DFT results

Formula	Symmetry	System	Theory	Remark	Result
In3Al3NP5	P3m1	+1.5% uniaxial strain along [1-100]	CHGNet 0.3.0 (machine-learned potential)	-	volume 21.6 Å³/atom
NiTe (nickel(II) telluride)	R3m, #160	-	HSEsol	-	computed band gap 0.00 eV
F₂MgSSr	P4mm, #99	-	MS2	-	energy of formation -2.96 eV/atom
AgFRaS	P4/nmm, #129	-	PBEsol+SOC	-	computed band gap 1.05 eV
BrCa₃Cl₂Sb	P4/mmm, #123	-	r²SCAN	-	mean electronic relative permittivity 4.267; long-wavelength refractive index (mean over directions) 2.066
CuRhScSi	F-43m, #216	-	LDA (VWN)	-	density of states within about 0.2 eV of the Fermi level 0.531 states/eV per atom; mean Fermi velocity 4.334 10⁵ m/s
Cl₅Rb₂STa	I4mm, #107	-	N12	doubtful: it includes the strain energy of another functional's geometry	energy of formation -1.52 eV/atom
LaPtSi	I41md	-1.5% biaxial strain in the (001) plane	vdW-DF-cx	doubtful	energy relative to the unstrained cell 4.772 meV/atom